DFT results

Hg<sub>2</sub>Ca<sub>3</sub>Se<sub>5</sub> (I-4m2)
functional: HSE06 hybrid DFT
remark: or more
largest eigenvalue of the HSE06 hole effective mass tensor: 50 m_e